DFT results

| formula | system | functional | remark | increase in potential energy at t = 17.8 fs [eV] | increase in potential energy at t = 37.3 fs [eV] | increase in potential energy at t = 61.3 fs [eV] | increase in potential energy at t = 94.3 fs [eV] | increase in potential energy at t = 140.8 fs [eV] | increase in potential energy at t = 206.8 fs [eV] |
|---|---|---|---|---|---|---|---|---|---|
| amorphous HfO2 with 6.7 OH per nm², then modified (added HCl: 3.3 per nm²) | recoil ejection of HfCl(OH2) from the surface, kick along the outward normal to the group fragment of 1 Hf, 1 Cl, 1 O and 2 H as a whole, which has 5 Hf-O bonds to the surface and whose Hf lies 2.37 Å below the highest atom, 1.19 nm² cell at 0 K, one trajectory after a recoil of 11.6 eV | r2SCAN molecular dynamics | may be off, as the trajectory didn't conserve energy well; a learned potential made the glass | 1.73 | 3.82 | 5.74 | 7.04 | 7.72 | 8.35 |